Simulation summary

MgZnSe2 (Pmn21)
functional: HSE06
volumetric mass density: 4.491 g/cm^3
average nearest-neighbor distance: 2.464 Å
unit-cell parameter a: 3.868 Å
length of lattice vector b: 7.826 Å
lattice constant c: 6.048 Å
average of the 4 shortest interatomic distances from the Zn site: 2.484 Å

Ta2O3 (C2/c)
functional: SCAN+rVV10
electronic DOS in a window of about ±0.2 eV centered on the Fermi energy: 0.183 states/eV per atom

Sr2IrPtC2 (Pmmm)
functional: MACE-MPA-0 (machine-learned potential)
V/N: 20.6 Å³ per atom

Ta2CSb (P63/mmc)
functional: PBEsol
lowest optical-branch frequency at the BZ center (negative for an imaginary mode): 63.09 cm^-1

Sr2TaNbF14 (Pm), +0.75% biaxial strain parallel to (001)
functional: r2SCAN
longest Ta–neighbour distance in the first coordination sphere: 2.012 Å
εzz (z normal to the (001) plane): -0.566 %

2H-WS2 (P63/mmc), +1.5% biaxial strain parallel to (0001)
functional: r²SCAN+D3(BJ)
unit-cell parameter a: 3.216 Å
lattice constant c: 12.33 Å
volumetric mass density: 7.455 g/cm^3
average nearest-neighbor distance: 2.416 Å
shortest S–X distance (X in the first shell): 2.416 Å
longest S–neighbour distance in the first coordination sphere: 2.416 Å
experiment: unstrained WS2 (P63/mmc): density 7.6 g/cm³; unstrained WS2 (tungstenite, P63/mmc): a = 3.154, c = 12.362 Å

chalcopyrite CdGeP2 (I-42d), -3% biaxial strain parallel to (110)
functional: r2SCAN
computed minimum direct band gap: 1.200 eV
experiment: unstrained CdGeP2 (I-42d): band gap 1.8 eV

Cu2HgGeS2Te2 (Fmm2), -0.8% biaxial strain in the (010) plane
functional: PBEsol
remark: without LO-TO splitting
highest-frequency Γ mode without LO–TO splitting: 314 cm^-1